RbIn(SeO4)2 (R-3, rhombohedral), calculated at 300 K
functional: r2SCAN
κ_lat: 1.3 W m⁻¹ K⁻¹
lattice thermal conductivity without isotope scattering: 1.3 W m⁻¹ K⁻¹
lattice thermal diffusivity α_L: 0.66 mm²/s
anharmonic linewidth/frequency (heat-capacity-weighted, %): 4.0

Yb2RuH6 (Fm-3m), at 300 K
functional: r2SCAN
κ_lat: 5.8 W m⁻¹ K⁻¹
lattice thermal conductivity without isotope scattering: 5.9 W m⁻¹ K⁻¹
phonon thermal conductivity for a grain size of 100 nm: 3.8 W m⁻¹ K⁻¹
lattice thermal diffusivity α_L: 2.8 mm²/s

EuB2O4 (Pbcn, orthorhombic), calculated at 300 K
functional: r2SCAN
κ_lat: 5.3 W m⁻¹ K⁻¹
lattice thermal conductivity without isotope scattering: 5.6 W m⁻¹ K⁻¹
phonon thermal conductivity for a grain size of 100 nm: 4.5 W m⁻¹ K⁻¹
lattice thermal diffusivity α_L: 2.6 mm²/s
anharmonic linewidth/frequency (heat-capacity-weighted, %): 2.7

β-Cu2V2O7 (C2/c, monoclinic), calculated at 300 K
functional: r2SCAN
κ_lat: 2.7 W m⁻¹ K⁻¹
lattice thermal conductivity without isotope scattering: 2.7 W m⁻¹ K⁻¹
phonon thermal conductivity for a grain size of 100 nm: 2.3 W m⁻¹ K⁻¹
lattice thermal diffusivity α_L: 1.2 mm²/s
anharmonic linewidth/frequency (heat-capacity-weighted, %): 3.0

NaBaBO3 (C2/m, monoclinic), calculated at 300 K
functional: r2SCAN
κ_lat: 2.0 W m⁻¹ K⁻¹
phonon thermal conductivity for a grain size of 100 nm: 1.7 W m⁻¹ K⁻¹
lattice thermal diffusivity α_L: 0.88 mm²/s
anharmonic linewidth/frequency (heat-capacity-weighted, %): 3.7

Dy2Zn(SO4)2(TeO3)2 (P-1, triclinic), calculated at 300 K
functional: r2SCAN
a-axis lattice thermal conductivity: 2.5 W m⁻¹ K⁻¹
lattice thermal conductivity along the b axis: 1.8 W m⁻¹ K⁻¹
lattice thermal conductivity along [001]: 1.8 W m⁻¹ K⁻¹

NaYP2O7 (P2_1, monoclinic), calculated at 300 K
functional: r2SCAN
κ_lat: 1.3 W m⁻¹ K⁻¹
lattice thermal conductivity without isotope scattering: 1.3 W m⁻¹ K⁻¹
phonon thermal conductivity for a grain size of 100 nm: 1.2 W m⁻¹ K⁻¹
lattice thermal diffusivity α_L: 0.64 mm²/s
anharmonic linewidth/frequency (heat-capacity-weighted, %): 4.0

o-P2O5, calculated at 300 K
functional: r2SCAN
κ_lat: 4.8 W m⁻¹ K⁻¹
lattice thermal conductivity without isotope scattering: 4.8 W m⁻¹ K⁻¹
phonon thermal conductivity for a grain size of 100 nm: 3.9 W m⁻¹ K⁻¹
lattice thermal diffusivity α_L: 2.5 mm²/s
anharmonic linewidth/frequency (heat-capacity-weighted, %): 1.3